DFT results

We ran SevenNet-0 (machine-learned potential) on Sc₆Au₅Ag (space group Cmmm, #65) and found that its formation energy per atom is -0.76 eV/atom. When Ca₃NiAl₃Si₂ (space group P6̄2m, #189) is calculated with PBEsol, the formation energy per atom is -0.48 eV/atom.